With rev-vdW-DF2//r2SCAN+rVV10, we obtain for the reaction O-H* + WF6 → O-WF5* + HF (first ligand exchange) on low-quartz SiO₂(101̄0) with 7.6 vicinal silanols per nm² (1.31 nm² cell) (remark: r2SCAN+rVV10 missed its lab check on barriers) an activation energy from the adsorbed state of 0.68 eV, an apparent activation energy (TS relative to the separated reactants) of 0.44 eV, a reverse barrier from the adsorbed products of 0.08 eV and a ΔE‡_overall, largest rise from any state to a subsequent one, desorption step included of 0.68 eV.